Calculated properties

ordered Sc₀.₅In₀.₅N (P4/mmm) by PET-OMat-S (machine-learned potential) => frequency of the lowest Γ-point optical mode (negative values denote imaginary frequencies) 151.4 cm^-1
O₇Sc₂Sn₂ (Fd-3m), at 6 GPa by MS2 => computed Eg (direct) 3.303 eV
Ba2MnCoO6 (P4/mmm) by DFT-PBE => magnetization M 0.60 μB/atom
AsB₂GaSb₂ (Imm2) by DFT (r2SCAN) => average volume per atom 19.6 A^3/atom
Al₈C₅ (R-3m) by DFT (r2SCAN) => mean density of states in a window of roughly ±0.4 eV centred on EF 0.203 states/eV per atom
PdSeTe (P2₁/c), +1.6% uniaxial strain along [001], other dimensions held by DFT-PBEsol (remark: doubtful: this method may have relaxed the cell to another structure than the given one) => mean density of states in a window of roughly ±0.4 eV centred on EF 0.583 states/eV per atom, E_strain 2.561 meV/atom, σ (uniaxial, tension positive) 2.163 GPa
ordered Hf₀.₅Ti₀.₅Ta₀.₅Nb₀.₅N₂ (P2/m) by DFT (r2SCAN) => mean density of states in a window of roughly ±0.2 eV centred on EF 0.369 states/eV per atom
ordered Sn₀.₅Ge₀.₅Te (P4/mmm) by DFT-PBEsol => a 4.318 Å, unit-cell edge length c 6.122 Å, mass density 6.496 g/cc, mean nearest-neighbor separation 3.053 Å, minimum distance from Sn to its nearest neighbors 3.053 Å, longest center-to-vertex distance in the Sn coordination polyhedron 3.061 Å
CaAl2Si2-type As₂BaMg₂ (P-3m1) by MACE-MPA-0 (machine-learned potential) => second-order elastic constant C44 37.22 GPa, ν (Hill average) 0.243, polycrystalline longitudinal sound velocity 4.788 km/s, vt (polycrystal) 2.789 km/s, Debye characteristic temperature from elastic data 305.5 K
AgCu₂In (F-43m), at 4 GPa by DFT (r2SCAN) => a 6.209 Å, mass density 9.707 g/cc, mean nearest-neighbor separation 2.688 Å, minimum distance from Cu to its nearest neighbors 2.688 Å, longest center-to-vertex distance in the Cu coordination polyhedron 2.688 Å, change in cell volume -3.145 %
NaCl-type BaSe, at 1 GPa by DFT-PBE => computed band gap Eg 1.90 eV [measured: BaSe (NaCl type, Fm-3m) at ambient pressure: band gap 3.42 eV (single crystal, 2 K, indirect, X conduction band to Gamma valence band)]
Mg₂O₃Zn (P6₃mc) by DFT (r2SCAN) => average volume per atom 11.8 A^3/atom
AlNi (P4/mmm), on the lattice of TiAl by DFT-PBE (remark: without LO-TO splitting) => highest optical phonon frequency at Γ 101 cm^-1
CoMoP₂ (P-3m1) by DFT-PBE => formation energy per atom -0.60 eV atom⁻¹
VNbO4 (Cmmm), -2% biaxial strain in the (100) plane by MACE-MPA-0 (machine-learned potential) => E_strain 12.13 meV/atom, average in-plane stress (tensile positive) -8.769 GPa
HfN₆Ti₅ (P-6m2) by MACE-MPA-0 (machine-learned potential) => bulk modulus B 265 GPa